First-principles data

Fe$_{2}$Mo (P6$_{3}$/mmc, hexagonal) | RPBE (remark: doubtful) | magnetization M 0.38 μB/atom
γ′-Fe4C (Pm-3m) | LDA | magnetization M 1.56 μB/atom
Ni2GeAs (Pmmn) | GGA-PBE | magnetization M 0.00 μB/atom
NaV2O5 (Pmmn), started as Pmn21 | r²SCAN0 | magnetization M 0.12 μB/atom
CoMnNiPd (Pmm2, orthorhombic), under biaxial strain of -3% in the (001) plane, other dimensions fixed | WC | magnetization M 1.52 μB/atom
CoGe$_{2}$Ni$_{3}$O$_{8}$ (Pmc2$_{1}$, orthorhombic) | PBE+U | magnetization M 0.00 μB/atom
Gd$_{2}$In$_{16}$Pd$_{4}$Pt$_{3}$ (Cmmm, orthorhombic) | PBE+U | magnetization M 0.58 μB/atom
Ni3AuO4 (P42mc) | PBE+U | magnetization M 0.00 μB/atom